When the (011) surface of K3NbS4 [Pnma] (ending in S over S, from the bulk band edges) is calculated with r2SCAN+rVV10, the valence band maximum below the vacuum level is 5.95 eV.
We ran HSE on orthorhombic MgSrBaSbP (010) [Cmc2$_{1}$] (Ba-terminated, with P beneath, from the bulk band edges) and found that its valence band maximum below the vacuum level is 2.27 eV.
When tetragonal WCaO$_{4}$ (110) [I4$_{1}$/amd] (terminated by 2 O, with CaW beneath, from the bulk band edges) is calculated with HSE, the EA is 2.97 eV.
When the (10-10) surface of 2H-CuScO2 [P63/mmc] (ending in CuO2 over 2 Sc) is calculated with r²SCAN, the E$_{SS}$ − E$_{V}$ (filled surface states) is 0.19 eV and the direction-averaged surface stress (tensile positive) is 0.6 N/m.
When Li$_{\mathrm{Zn}}$ in chalcopyrite ZnGeP$_{2}$ [I$\bar{4}$2d] is calculated with HSE, the acceptor ionization energy (0/-1) is 0.03 eV and the acceptor level (0/-1) below E$_{c}$ is 1.86 eV.
We ran r²SCAN on cubic MnGe (100) [P2$_{1}$3] (Mn-terminated, with Ge beneath) and found that its average surface energy of the two slab faces is 1.01 J m-2 and its mean tensile surface stress τ (in-plane average) is 1.2 N/m.
We ran r²SCAN on the (103) surface of ThCr2Si2-type SrPd2Sb2 [I4/mmm] (ending in Pd over Sb) and found that its E$_{surf}$ is 0.53 J m-2.
When orthorhombic Ga$_{2}$MnBa$_{4}$S$_{6}$F$_{4}$ (201) [Cmce] (S-terminated, with Ba beneath, from the bulk band edges) is calculated with HSE, the EA is 1.25 eV.